uncovered (110) face of molybdenum, surface Mo atom (bonded to 10 Mo, and to N of the adsorbate; 0.1 Å above the adsorbate-free surface's top heavy atom) beside the adsorbed product of the step NH3 → NH2* + H* (NH3 dissociates at a bond to H), surface concentration Γ = 0.89 nm⁻²
functional: PBEsol ΔSCF on r2SCAN+rVV10 geometries
remark: the product may have lower forms
core-level Mo 3d5/2 binding energy (from the Fermi level, calibrated to one measured line): 227.81 eV
core-level Mo 3d5/2 binding-energy shift (relative to the substrate's own line): -0.09 eV